- CuKH₂ (C2/m), (110)-oriented surface, 8.3 Å thick: DFT (PBEsol) ionization potential 3.33 eV
- PtSnNbS₆ (P3m1), neutral tin interstitial (Snᵢ), 36-site supercell: r2SCAN meta-GGA density of states within about 0.4 eV of the Fermi level 0.225 states/eV per atom
- BiIn (P4/nmm): mBEEF (remark: doubtful: it relaxed to a cell whose proportions differ from the given one's by over 8%) density of states within about 0.4 eV of the Fermi level 0.289 states/eV per atom
- InPt₂MgBa (I4̄m2): r2SCAN meta-GGA lattice constant a 4.426 Å, lattice constant c 11.96 Å
- Ca2RuGa3 (P63/mmc), (10-10) surface, 14.2 Å film: HSE06 hybrid DFT (remark: doubtful: it includes the strain energy of another functional's geometry) surface energy 0.84 J/m²
- W₂C (P3̄1m), indium-on-tungsten substitution (In_{W}), site fraction 1/18: r2SCAN meta-GGA density of states within about 0.4 eV of the Fermi level 0.476 states/eV per atom
- AlGaIn₄Sb₆ (Pmm2): DFT (PBEsol) (remark: doubtful) density of states within about 0.4 eV of the Fermi level 0.435 states/eV per atom
- Ge₃C₂ (Imm2), (110)-oriented surface, 4.9 Å thick: r2SCAN meta-GGA mean distance to the nearest neighbour 2.001 Å, distance between the film's outermost nuclei 4.973 Å, shortest distance between two atoms 1.911 Å